Calculated properties

| Crystal | Case | Theory | Remark | Bader charge on Al in the ground state [e] | Final-state partial charge on Al from Bader analysis, including the charge of the core hole [e] |
|---|---|---|---|---|---|
| a-Al2O3 with F coverage of 7.2 nm⁻² | surface Al atom (bonded to F and 4 O, and to F of the adsorbate; 1.8 Å below the adsorbate-free surface's top heavy atom) beside intact adsorbed CHF3, areal coverage of 0.90 per square nanometer | r²SCAN on r²SCAN+rVV10 geometries | one small patch, and a learned potential made the glass; the surface is metastable, as it has a lower form | 2.53 | 3.00 |